{"compound": "trigonal GeBi3SbSe7", "space_group": "P3m1", "method": "PBE0@PBE", "remark": "doubtful: the step to a band edge, which was taken from another method's bands, may not hold here", "calculated band-gap energy [eV]": 0.97}
{"compound": "monoclinic InBAlN3", "space_group": "P21", "system": "under uniaxial strain of -3.6% in the [010] direction", "method": "HSE06@PBE", "calculated band-gap energy [eV]": 3.44}
{"compound": "TiO2", "space_group": "P6222", "experimental value": "TiO2 (phase not stated): band gap = 3.0 eV (298 K)", "method": "DFT-r2SCAN", "calculated band-gap energy [eV]": 3.93}
{"compound": "trigonal Hf2CrN3", "space_group": "P-3m1", "method": "r2SCAN+rVV10", "remark": "not the ground state", "calculated band-gap energy [eV]": 0.00}
{"compound": "rhombohedral CdZnSn2O6", "space_group": "R3", "system": "sheared by +2.25% between the [1-100] and [0001] axes", "method": "DFT-PBEsol", "calculated band-gap energy [eV]": 1.27}
{"compound": "tetragonal NbN", "space_group": "I41md", "experimental value": "NbN (phase not stated): band gap = 0 eV (a metal, no gap)", "method": "DFT (LDA)", "calculated band-gap energy [eV]": 0.22}
{"compound": "orthorhombic ZrTa3Si4", "space_group": "Pmm2", "system": "pressurized to 3 GPa", "method": "DFT-PBEsol", "calculated band-gap energy [eV]": 0.00}
{"compound": "trigonal ScGa4BN6", "space_group": "P3m1", "method": "DFT (LDA)", "calculated band-gap energy [eV]": 2.26}